DFT results

1. B2 TiRu: r²SCAN+rVV10 DOS within ~0.2 eV of EF 0.230 states/eV per atom, ⟨vF⟩ 6.958 10⁵ m/s
2. MnCuInAl(110) [P4mm], thickness t = 4.2 Å: PBE DOS within ~0.2 eV of EF 0.654 states/eV per atom, maximum local spin moment 3.396 μ_B
3. CaBi2(001) [Cmcm], thickness t = 11.3 Å: PBEsol+D3(BJ) DOS within ~0.2 eV of EF 0.668 states/eV per atom
4. HfReSi(10-10) [P-62m], thickness t = 12.0 Å: r2SCAN DOS within ~0.2 eV of EF 0.432 states/eV per atom